Calculated properties

HfTi3O8 (space group Pmmm) was studied in revPBE (remark: doubtful: it includes the strain energy of another functional's geometry), where its formation energy equals -2.89 eV per atom. RuIrCo2 (space group C2/m) was studied in PET-OMat-S (machine-learned potential), where its formation energy equals 0.10 eV per atom. CuMn2InTe4 (space group I-42m) was studied in DFT (PBEsol) (remark: doubtful: it includes the strain energy of another functional's geometry), where its formation energy equals -0.02 eV per atom. Within DFT (r2SCAN), Ga4PAs2Sb (space group Pmm2) (remark: doubtful: it includes the strain energy of another functional's geometry) is found to have a formation energy of -0.38 eV per atom. BaSr2Ti3O9 (space group P-3m1) was studied in DFT (PBEsol), where its formation energy equals -3.27 eV per atom. Ti3Mn (space group Cmmm) was studied in DFT (PBE), where its formation energy equals -0.01 eV per atom. TiNb4Ru5 (space group P4/mmm) was studied in DFT (LDA), where its formation energy equals -0.30 eV per atom. Within r2SCAN+D3(BJ), Al2NAs (space group P3m1) (remark: doubtful: it includes the strain energy of another functional's geometry) is found to have a formation energy of -0.64 eV per atom. Within optB86b-vdW, NbWB4 (space group P-6m2) (remark: doubtful: it includes the strain energy of another functional's geometry) is found to have a formation energy of -0.49 eV per atom. Co3Al (space group P-3m1) was studied in DFT (PBE) (remark: not the ground state), where its formation energy equals -0.06 eV per atom. Within MACE-MPA-0 (machine-learned potential), La3ScO6 (space group R3) is found to have a formation energy of -3.52 eV per atom. Pb2SiC (space group Cm) was studied in TPSS (remark: doubtful: it includes the strain energy of another functional's geometry), where its formation energy equals 0.69 eV per atom. MoReS4 (space group P-6m2) was studied in DFT (r2SCAN) (remark: doubtful: it includes the strain energy of another functional's geometry), where its formation energy equals -0.65 eV per atom. Ga2InP2Sb (space group P3m1) was studied in PET-OMAD-S (machine-learned potential), where its formation energy equals -0.21 eV per atom. ZrMoN2 (space group R-3m) was studied in DFT (PBEsol) (remark: doubtful: it includes the strain energy of another functional's geometry), where its formation energy equals -1.18 eV per atom. SrCaHf2O6 (space group Imm2) was studied in SevenNet-l3i5+D3(BJ) (machine-learned potential), where its formation energy equals -3.48 eV per atom. A sheet of Li3InGa2S6 was studied in DFT (PBE) (remark: doubtful: it includes the strain energy of another functional's geometry), where its formation energy equals -0.81 eV per atom. Within revPBE, BeZn2Se3 (space group Immm) (remark: doubtful: it includes the strain energy of another functional's geometry) is found to have a formation energy of -0.26 eV per atom. WMo2N3 (space group C2/m) was studied in MACE-MPA-0 (machine-learned potential), where its formation energy equals -0.33 eV per atom. Within DFT (LDA), Na2MgZnAs2 (space group P-4m2) is found to have a formation energy of -0.54 eV per atom. Zr3Si3N8 (space group Imm2) was studied in DFT (PBE), where its formation energy equals -0.96 eV per atom. InBSb2 (space group R3m) was studied in DFT (PBE), where its formation energy equals 0.43 eV per atom. Within DFT (PBEsol), GeSiCSn (space group Pmm2) is found to have a formation energy of 0.42 eV per atom. Within PBE+U, Mg4MnO6 (space group R-3c) is found to have a formation energy of -2.55 eV per atom.